DFT results

At the PBEsol level, the Mn-Ni-Al compound MnNi$_2$Al$_4$ (R-3m) shows a DOS within ~0.2 eV of E$_F$ of 0.645 states/eV per atom, a spin polarisation in the vicinity of the Fermi level of -65.42 %, a largest local spin magnetic moment μ$_{spin}$ of 1.852 μB, a magnetocrystalline anisotropy per atom (positive favours an easy axis over an easy plane) of -0.023 meV per atom, a K$_u$ of -0.278 MJ/m³ and an orbital contribution to the magnetic moment of the most magnetic element of 0.031 μB.
According to HSE12s+SOC, HfZrNi4 (F-43m) has a DOS within ~0.2 eV of E$_F$ of 0.433 states/eV per atom.
As measured, unstrained FeSn2 (C16 (CuAl2 type), I4/mcm) has an ordered moment of 1.64 μB (for Fe, 5 K). At the MVS level, the Fe-Sn compound FeSn$_2$ (I4/mcm) (+3% [100]/[001] shear strain) shows a DOS within ~0.2 eV of E$_F$ of 0.518 states/eV per atom, a spin polarisation in the vicinity of the Fermi level of -34.87 % and a largest local spin magnetic moment μ$_{spin}$ of 2.289 μB.
According to PBEsol+SOC, the Pd-Ni-Co-In compound PdNi$_2$Co$_2$In (P3m1) has a DOS within ~0.2 eV of E$_F$ of 0.991 states/eV per atom, a largest local spin magnetic moment μ$_{spin}$ of 1.815 μB and a largest magnitude of the atomic orbital moment μ$_L$ of 0.094 μB.
At the LDA (VWN) level, the Sc-Ti-Cu compound Sc$_2$TiCu (P4/mmm) (-1.5% [001] uniaxial strain) shows a DOS within ~0.2 eV of E$_F$ of 1.192 states/eV per atom and a mean magnitude of the group velocity on the Fermi surface of 2.371 10⁵ m/s.
At the LDA level, HfZr2Se3Te3 (P3m1) shows a DOS within ~0.2 eV of E$_F$ of 0.233 states/eV per atom.
At the vdW-DF-cx level, the tantalum platinum sulfide TaPtS$_4$ (P2/m) (P = 2 GPa) shows a DOS within ~0.2 eV of E$_F$ of 0.542 states/eV per atom.
At the r2SCAN level, the Ru-Cu-Al compound Ru$_3$CuAl$_4$ (Cmmm) shows a DOS within ~0.2 eV of E$_F$ of 0.265 states/eV per atom.
According to PBEsol+U, the lanthanum nickel oxide LaNiO$_2$ (P4/mmm) (P = 15 GPa) has a DOS within ~0.2 eV of E$_F$ of 0.114 states/eV per atom, a spin polarisation in the vicinity of the Fermi level of 46.63 % and a largest local spin magnetic moment μ$_{spin}$ of 0.930 μB.
At the vdW-DF-cx level, the La-Rh-Li compound La$_4$RhLi$_3$ (Pmm2) shows a DOS within ~0.2 eV of E$_F$ of 1.071 states/eV per atom.
At the HSE06 level, Ag2Au5 (R-3m) shows a DOS within ~0.2 eV of E$_F$ of 0.237 states/eV per atom.
According to PBEsol, rock-salt GaTe (+1% [110] uniaxial strain) has a DOS within ~0.2 eV of E$_F$ of 0.388 states/eV per atom, a mean magnitude of the group velocity on the Fermi surface of 11.71 10⁵ m/s, a total energy per atom referenced to zero strain of 0.260 meV per atom and a uniaxial stress (tension positive) of 0.463 GPa.
According to r2SCAN, the gold nickel phosphide AuNiP (P4/nmm) has a DOS within ~0.2 eV of E$_F$ of 0.709 states/eV per atom.
According to PBEsol, the Hf-Ir compound HfIr$_7$ (Fm-3m) has a DOS within ~0.2 eV of E$_F$ of 0.734 states/eV per atom, a G$_H$ of 202.8 GPa, an aggregate Young's modulus Y (VRH) of 508.8 GPa, an elastic stiffness c11 of 549.5 GPa, an elastic stiffness c12 of 242.7 GPa and an elastic stiffness c44 of 244.6 GPa.
According to PBEsol, the titanium tin nitride Ti$_3$Sn$_2$N$_5$ (C2/m) (-1% (010) biaxial strain) has a DOS within ~0.2 eV of E$_F$ of 0.427 states/eV per atom, a total energy per atom referenced to zero strain of 2.151 meV per atom and an avg. in-plane stress (+ = tension) of -2.950 GPa.
At the PBEsol level, Zr$_3$PdNiCuAl$_3$ (P-6) shows a DOS within ~0.2 eV of E$_F$ of 0.595 states/eV per atom, a G$_H$ of 60.53 GPa, an aggregate Young's modulus Y (VRH) of 159.1 GPa, an elastic stiffness c11 of 215.5 GPa, an elastic stiffness c12 of 83.81 GPa and an elastic stiffness c13 of 127.0 GPa.